Computed values

bilayer of WSSe (Se-W-S from the bottom) on MoSSe (Se-Mo-S from the bottom) in AbA CbC stacking, sites lettered from the bottom, anions in capitals, strained to a common lattice / LDA (remark: not checked against measurements) / VB edge position relative to E$_{vac}$ on the upper side: -5.974 eV / CBM vs. vacuum (top surface): -5.063 eV
Ti-substituted Pca2₁ Hf$_{0.5}$Zr$_{0.5}$O$_2$, 6.25% of cation sites, clamped to the polar phase's (111) plane at -3% biaxial strain, in its own lowest orientation, one quasi-random Hf15Zr15Ti2O64 cell / r2SCAN (remark: not checked against measurements) / relative energy (polar Pca2_1 film = 0): -0.9 meV per formula unit